Simulation summary

[r²SCAN+rVV10] Cu11CoIn4S16 (P-4m2, #115): shear modulus = 23 GPa, Young's modulus = 63 GPa